DFT results

| Compound | Symmetry | System | Functional | Remark | Result |
|---|---|---|---|---|---|
| PtAg5 | P-62m | (10-10) surface, 17.0 Å film | HSE06 | - | density of states within about 0.2 eV of the Fermi energy 0.237 states/eV per atom |
| IrNi | I41/amd | (001) surface, 7.5 Å film | MS-B86bl | - | density of states within about 0.2 eV of the Fermi energy 1.502 states/eV per atom |
| Mg2Ti4CN | P-3m1, trigonal | - | SOGGA | - | density of states within about 0.2 eV of the Fermi energy 0.720 states/eV per atom |
| SrCaAu2Zn2 | P-3m1, trigonal | - | PBEsol | - | density of states within about 0.2 eV of the Fermi energy 0.588 states/eV per atom |
| Rb2IrO2F4 (110) surface | C2/m, monoclinic | film thickness 10.3 Å | PBEsol | - | density of states within about 0.2 eV of the Fermi energy 0.569 states/eV per atom; DOS spin polarization near EF 99.01 %; maximum spin magnetic moment on a single atom 0.335 μ_B |
| Ti4SiC2S (11-20) surface | P-6m2, hexagonal | film thickness 4.6 Å | LDA | - | density of states within about 0.2 eV of the Fermi energy 0.532 states/eV per atom |
| RuIrCu | - | (101) film, about 10 Å thick, with Ni for the outermost Cu | r²SCAN | - | density of states within about 0.2 eV of the Fermi energy 1.025 states/eV per atom |
| W6Ag | R-3, rhombohedral | - | PBEsol | - | density of states within about 0.2 eV of the Fermi energy 0.582 states/eV per atom |
| YPt2Al (11-20) surface | R-3m, rhombohedral | film thickness 6.5 Å | r²SCAN+D3(BJ)+SOC | - | density of states within about 0.2 eV of the Fermi energy 0.486 states/eV per atom |
| SmCo2Ge2 | I4/mmm, tetragonal | - | PBEsol+SOC | - | density of states within about 0.2 eV of the Fermi energy 2.059 states/eV per atom; maximum spin magnetic moment on a single atom 5.324 μ_B; largest absolute orbital contribution to an atom's magnetic moment 1.794 μ_B |
| YbPb | P4/mmm, tetragonal | - | HSE06 | doubtful | density of states within about 0.2 eV of the Fermi energy 0.322 states/eV per atom; Fermi-surface average of vF 10.78 10⁵ m/s |
| YPt2Pd3 (0001) surface | R-3m, rhombohedral | film thickness 14.0 Å | r²SCAN | - | density of states within about 0.2 eV of the Fermi energy 0.713 states/eV per atom |
| Mg3RuRh2Sn3 (10-10) surface | P-62m, hexagonal | film thickness 6.5 Å | PBEsol | - | density of states within about 0.2 eV of the Fermi energy 0.596 states/eV per atom |
| MnRh2Al | Fm-3m, cubic | - | optB86b-vdW | - | density of states within about 0.2 eV of the Fermi energy 0.626 states/eV per atom; Fermi-surface average of vF 2.042 10⁵ m/s; DOS spin polarization near EF 85.73 %; maximum spin magnetic moment on a single atom 3.357 μ_B |
| Ba2LuWO6 | Fm-3m | (110) surface, 5.9 Å film | r²SCAN | - | density of states within about 0.2 eV of the Fermi energy 0.341 states/eV per atom |
| ScSe (11-20) surface | P-6m2, hexagonal | film thickness 12.6 Å | PBEsol | - | density of states within about 0.2 eV of the Fermi energy 1.055 states/eV per atom |
| ZrAu2Al2 | - | (100) film, about 8 Å thick, with Sn for the outermost Al | PBEsol | - | density of states within about 0.2 eV of the Fermi energy 0.559 states/eV per atom |
| Pt2Cu (10-11) surface | R-3m, rhombohedral | film thickness 11.6 Å | r²SCAN | - | density of states within about 0.2 eV of the Fermi energy 1.021 states/eV per atom |
| NbW4 | C2/m, monoclinic | - | BEEF-vdW | - | density of states within about 0.2 eV of the Fermi energy 0.398 states/eV per atom |
| Ti2TaIr (110) surface | P4/mmm, tetragonal | film thickness 4.4 Å | PBEsol | - | density of states within about 0.2 eV of the Fermi energy 1.117 states/eV per atom |
| Y5Ir4Ni (110) surface | P4/mmm, tetragonal | film thickness 9.4 Å | GAM | - | density of states within about 0.2 eV of the Fermi energy 0.651 states/eV per atom |
| Mn2FePtNi2 (110) surface | P4mm, tetragonal | film thickness 7.7 Å | r²SCAN | - | density of states within about 0.2 eV of the Fermi energy 0.471 states/eV per atom; DOS spin polarization near EF -43.08 %; maximum spin magnetic moment on a single atom 4.289 μ_B |
| Ag4Cu (0001) surface | R-3m, rhombohedral | film thickness 11.4 Å | HSE12s | - | density of states within about 0.2 eV of the Fermi energy 0.249 states/eV per atom |
| Mg7Pd2Ag (11-20) surface | P3m1, trigonal | film thickness 9.2 Å | vdW-DF-C09 | doubtful | density of states within about 0.2 eV of the Fermi energy 0.405 states/eV per atom |
| Ta3V3Rh2 (10-10) surface | R32, rhombohedral | film thickness 8.0 Å | optB88-vdW | - | density of states within about 0.2 eV of the Fermi energy 1.244 states/eV per atom |
| Mg4Ir2GeSi | P-6m2 | - | r²SCAN | - | density of states within about 0.2 eV of the Fermi energy 0.238 states/eV per atom |
| LaPd2GaGe | P4/nmm, tetragonal | - | PBEsol | - | density of states within about 0.2 eV of the Fermi energy 0.639 states/eV per atom; VRH shear modulus G 28.66 GPa; VRH-averaged elastic modulus E 79.53 GPa; elastic stiffness constant C11 162.5 GPa; elastic stiffness constant C12 72.69 GPa; elastic stiffness constant C13 112.3 GPa |
| Ta5Cr (110) surface | C2/m, monoclinic | film thickness 9.1 Å | mBEEF | doubtful | density of states within about 0.2 eV of the Fermi energy 1.066 states/eV per atom |
| Pt2SnBi | P-6m2 | (11-20) surface, 8.5 Å film | r²SCAN+SOC | doubtful | density of states within about 0.2 eV of the Fermi energy 0.515 states/eV per atom |
| BaCa6 (10-10) surface | R-3, rhombohedral | film thickness 4.7 Å | optPBE-vdW | - | density of states within about 0.2 eV of the Fermi energy 1.957 states/eV per atom |
| YNi4Ga2Al (10-10) surface | R-3m, rhombohedral | film thickness 4.6 Å | PBEsol | - | density of states within about 0.2 eV of the Fermi energy 0.703 states/eV per atom |
| Sc4CS3 (100) surface | I4/mmm, tetragonal | film thickness 5.0 Å | PBEsol | - | density of states within about 0.2 eV of the Fermi energy 0.425 states/eV per atom |